With PBE+D3(BJ), we obtain for a freestanding sheet of Bi2Te3 in R-3m (2 layers) a cleaving energy of 0.46 J m⁻².
With r²SCAN, we obtain for willemite-II Si3N4 a polycrystalline shear modulus in the Voigt-Reuss-Hill approximation of 164.7 GPa, a Young's modulus (Voigt–Reuss–Hill average) of 411.7 GPa, a C11 of 406.9 GPa, a C12 of 208.0 GPa, a C44 of 230.9 GPa and a Voigt-Reuss-Hill Poisson ratio ν_VRH of 0.250. In the lab, Si3N4 (phase not stated) shows a shear modulus of 123 GPa (ceramic, hot-pressed), a Young's modulus of 320 GPa (ceramic, >99% pure) and a Poisson's ratio of 0.24 (298 K).
With PBEsol, we obtain for the Al2PAs (110) surface in Pmn21 (13.6 Å film) a specific surface energy of 0.78 J m⁻².
With r2SCAN+D3(BJ), we obtain for a freestanding sheet of CdZnCl4 in C2/m (1 layer) a conduction band minimum below the vacuum level of 3.45 eV.
Calculations on a freestanding sheet of WMoO6 in Pm (2 layers) with r2SCAN+rVV10 yield a calculated lowest direct bandgap of 1.919 eV.
Calculations on the (11-20) surface of NiPt in P-6m2 (6.8 Å film) with PBE yield an electron work function of 4.90 eV.
With PBE, we obtain for the RuNiSi4 (101) surface in P4/mmm (9.6 Å film) an electron work function of 4.99 eV.
Calculations on the eta-AuSn4 (001) surface in Ccce (9.8 Å film) with optB88-vdW yield an electron work function of 4.37 eV.
With WC, we obtain for a Sn substitutional on As (site 1 of 4) in In3Al2PAs4 in Cm (1 in 12) (remark: doubtful: the moment doesn't fit the electron count, so bands are partly filled on this k-mesh) a calculated energy gap between occupied and unoccupied states of 0.000 eV.
Calculations on CaCdNi5Zn5 in P3m1 with r²SCAN (remark: doubtful: the cell and its end members may not have kept one structure) yield a mixing energy relative to Ca2Ni5Zn5 and Cd2Ni5Zn5 in the P-3m1 structure of 2.854 meV/atom.
Calculations on a (110)-cut slab of RuAl (about 12 Å thick) with LDA yield an electron work function of 4.99 eV.
Calculations on the NaAgO (110) surface in F-43m (6.0 Å film) with r²SCAN (remark: doubtful: it includes the strain energy of another functional's geometry) yield a specific surface energy of 0.46 J m⁻².
Calculations on PdAu3 in Fm-3m with MS2 yield a D(E) averaged from about 0.4 eV below to about 0.4 eV above EF of 0.341 states/eV per atom.
Calculations on the MgZn3O4 (010) surface in Amm2 (7.7 Å film) with LDA (remark: doubtful: the cell's symmetry or starting geometry may have kept it from a lower structure) yield a specific surface energy of 3.10 J m⁻².
With PBEsol, we obtain for the PtPdSi2 (100) surface in Pmn21 (7.1 Å film) an average distance from each atom to its closest neighbor of 2.376 Å, a film thickness measured between the outermost atomic centers of 5.260 Å and a minimum nearest-neighbour distance of 2.342 Å.
Calculations on a Ga substitutional on Cd (site 1 of 2) in MgCd2ZnO4 in P3m1 (1 in 8) with PBEsol yield a substitution energy of -2.19 eV.
With PBE, we obtain for the NaY2ScS4 (010) surface in C2/m (9.7 Å film) an average distance from each atom to its closest neighbor of 2.631 Å, a film thickness measured between the outermost atomic centers of 7.931 Å and a minimum nearest-neighbour distance of 2.455 Å.
With HSE06@PBE, we obtain for Al2InGaSb4 in P-42m a calculated VBM–CBM gap of 0.89 eV.
With r2SCAN+rVV10, we obtain for the W2MoSi6 (001) surface in C222 (6.6 Å film) an electron work function of 4.23 eV.
With PBEsol, we obtain for the (100) surface of MnP-type PtGe in Pnma (8.7 Å film) (remark: doubtful: it includes the strain energy of another functional's geometry) a specific surface energy of 1.61 J m⁻².
With MACE-MPA-0 (machine-learned potential), we obtain for the fcc Rh (111) surface (10.9 Å film) a specific surface energy of 1.99 J m⁻².
With PET-OMat-S (machine-learned potential), we obtain for a neutral Ru-on-Ni antisite in RuNiSi2 in Pmn21 (32-atom cell, from the pure elements) an E_form of 0.08 eV.
With PBEsol, we obtain for the IrCu2Al3 (100) surface in Cmmm (6.3 Å film) a D(E) averaged from about 0.2 eV below to about 0.2 eV above EF of 0.326 states/eV per atom.
Calculations on a freestanding sheet of Cr2I2ClBr3 with PBE (remark: doubtful) yield a CBM effective mass of 3.95 mₑ.